| crystal | symmetry | system | theory | result |
|---|---|---|---|---|
| Zn2Cd2S2TeSe | Fmm2 | 1 + 1 superlattice | PET-OMAD-S (machine-learned potential) | isotropic shear modulus μ (Hill approximation) 20.78 GPa; Hill Young's modulus E$_{H}$ 55.63 GPa; highest Γ-point phonon frequency of the simulation cell 286.0 cm^-1; Poisson's ratio ν$_{H}$ in the Hill approximation 0.338; polycrystalline longitudinal elastic wave velocity v$_{l}$ 4.024 km/s; aggregate shear-wave velocity V$_{S}$ 1.989 km/s |
| Sc2ZrAs2Se2 | Pmmm | - | MACE-MPA-0 (machine-learned potential) | isotropic shear modulus μ (Hill approximation) 46.17 GPa; Hill Young's modulus E$_{H}$ 115.1 GPa; highest Γ-point phonon frequency of the simulation cell 246.1 cm^-1; Poisson's ratio ν$_{H}$ in the Hill approximation 0.247; polycrystalline longitudinal elastic wave velocity v$_{l}$ 5.176 km/s; aggregate shear-wave velocity V$_{S}$ 3.001 km/s |
| HfZrS2Se2 | P3m1 | 2 + 2 superlattice | PBE+D3(BJ) | isotropic shear modulus μ (Hill approximation) 27.23 GPa; Hill Young's modulus E$_{H}$ 65.98 GPa; C11 129.0 GPa; C12 25.52 GPa; C13 9.03 GPa; C33 45.69 GPa |
| monoclinic PdPtGe$_{2}$ (palladium platinum germanide) | #14 | 2/2 SL | MACE-MPA-0 (machine-learned potential) | isotropic shear modulus μ (Hill approximation) 42.65 GPa; Hill Young's modulus E$_{H}$ 115.2 GPa |
| tetragonal Al-Zn-Fe-Co compound AlZnFe$_{2}$Co$_{4}$ | #123 | 1/1 SL | SevenNet-0 (machine-learned potential) | isotropic shear modulus μ (Hill approximation) 68.60 GPa; Hill Young's modulus E$_{H}$ 183.2 GPa; C11 316.2 GPa; C12 96.13 GPa; C13 160.1 GPa; C33 209.0 GPa |
| rhombohedral YInN$_{2}$ (yttrium indium nitride) | #166 | - | PET-MAD-S 1.6 (machine-learned potential) | isotropic shear modulus μ (Hill approximation) 84.44 GPa; Hill Young's modulus E$_{H}$ 219.9 GPa; C11 334.2 GPa; C12 121.4 GPa; C13 106.2 GPa; C33 330.1 GPa |
| tetragonal ordered Hf$_{0.5}$Zr$_{0.5}$Ge$_{0.5}$Si$_{0.5}$O$_{4}$ | #82 | 1/1 SL | MACE-MPA-0 (machine-learned potential) | isotropic shear modulus μ (Hill approximation) 90.38 GPa; Hill Young's modulus E$_{H}$ 238.0 GPa; C11 387.1 GPa; C12 158.7 GPa; C13 143.4 GPa; C33 300.3 GPa |
| orthorhombic ordered Ba$_{0.5}$Sr$_{0.5}$O$_{2}$ | #59 | 2/2 SL | SevenNet-0 (machine-learned potential) | isotropic shear modulus μ (Hill approximation) 36.54 GPa; Hill Young's modulus E$_{H}$ 92.89 GPa; Poisson's ratio ν$_{H}$ in the Hill approximation 0.271; polycrystalline longitudinal elastic wave velocity v$_{l}$ 4.813 km/s; aggregate shear-wave velocity V$_{S}$ 2.697 km/s; Θ$_{D}$ (elastic) 355.2 K |
| hexagonal TiTaN$_{2}$ (titanium tantalum nitride) | #187 | - | PET-MAD-S 1.6 (machine-learned potential) | isotropic shear modulus μ (Hill approximation) 200.5 GPa; Hill Young's modulus E$_{H}$ 482.6 GPa; C11 561.9 GPa; C12 166.3 GPa; C13 97.34 GPa; C33 595.0 GPa |
| ThNBr | P4/nmm | - | PET-MAD-S 1.6 (machine-learned potential) | isotropic shear modulus μ (Hill approximation) 39.08 GPa; Hill Young's modulus E$_{H}$ 94.07 GPa; C11 161.1 GPa; C12 47.71 GPa; C13 32.42 GPa; C33 41.35 GPa |
| monoclinic ordered PbSnSe$_{0.5}$S$_{0.5}$Te | #6 | 1/1 SL | MACE-MPA-0 (machine-learned potential) | isotropic shear modulus μ (Hill approximation) 14.27 GPa; Hill Young's modulus E$_{H}$ 36.69 GPa |
| monoclinic ordered Mo$_{0.5}$W$_{0.5}$O$_{3}$ | #11 | 2/2 SL | PET-MAD-S 1.6 (machine-learned potential) | isotropic shear modulus μ (Hill approximation) 76.86 GPa; Hill Young's modulus E$_{H}$ 188.9 GPa |
| rhombohedral HfTiCO | #160 | - | SevenNet-0 (machine-learned potential) | isotropic shear modulus μ (Hill approximation) 55.56 GPa; Hill Young's modulus E$_{H}$ 150.4 GPa; C11 279.8 GPa; C12 153.2 GPa; C13 125.0 GPa; C33 205.0 GPa |
| monoclinic Cd$_{4}$Zn$_{2}$Se$_{3}$S$_{3}$ | #7 | 2/2 SL | PET-OMAD-S (machine-learned potential) | isotropic shear modulus μ (Hill approximation) 19.16 GPa; Hill Young's modulus E$_{H}$ 51.80 GPa |
| monoclinic ordered Ga$_{2}$P$_{0.5}$As$_{0.5}$Bi | #8 | - | PET-OMat-S (machine-learned potential) | isotropic shear modulus μ (Hill approximation) 23.91 GPa; Hill Young's modulus E$_{H}$ 60.96 GPa; highest Γ-point phonon frequency of the simulation cell 318.1 cm^-1; Poisson's ratio ν$_{H}$ in the Hill approximation 0.275; polycrystalline longitudinal elastic wave velocity v$_{l}$ 3.585 km/s; aggregate shear-wave velocity V$_{S}$ 1.998 km/s |
| monoclinic AlGaNP | #6 | 1/1 SL | PET-MAD-S 1.6 (machine-learned potential) | isotropic shear modulus μ (Hill approximation) 64.73 GPa; Hill Young's modulus E$_{H}$ 163.5 GPa; Poisson's ratio ν$_{H}$ in the Hill approximation 0.263; H$_{V}$ (empirical estimate) 9.775 GPa; polycrystalline longitudinal elastic wave velocity v$_{l}$ 7.216 km/s; aggregate shear-wave velocity V$_{S}$ 4.091 km/s |